In$_{4}$IrZn (I4/mcm) | DFT-r2SCAN | formation energy -0.18 eV per atom
K3MgBr6 (Cmc21) | r2SCAN+rVV10 | formation energy -1.62 eV per atom